Simulation summary

| Compound | System | Functional | Remark | Energy of substitutional In relative to the lowest-energy In configuration there [eV] | Energy of the In–vacancy pair on the Cu lattice sites above the In ground-state configuration there [eV] | Relative energy of the In interstitial or interstitialcy, referenced to the most stable In state there [eV] |
|---|---|---|---|---|---|---|
| In diffusion along the coincidence interface between Cu (111) and the (0001) face of β-Si3N4 | commensurate 9:1 interface supercell, rotated 0°, Si3N4 strained -0.3%/-0.3% | GGA-PBEsol | the same calculation in r2SCAN missed its lab check; an idealized interface | 0.00 | 0.30 | 0.64 |